Sm3GaO6 (space group Cmc2_1) by DFT (PBEsol) => f-electron excitation energy to the unoccupied bands in the Hubbard-I approximation 6.8 eV
Th3P4-type U3Sb4 by DFT (PBEsol) => f-electron excitation energy to the unoccupied bands in the Hubbard-I approximation 3.8 eV